{"compound": "monoclinic ZrO₂, space group P21/c, with Gd on 6.25% and Ta on 6.25% of cation sites", "system": "stress-free, one quasi-random Zr28Gd2Ta2O64 cell", "method": "r2SCAN+rVV10", "remark": "not checked against measurements", "orientationally averaged ε∞": 4.90}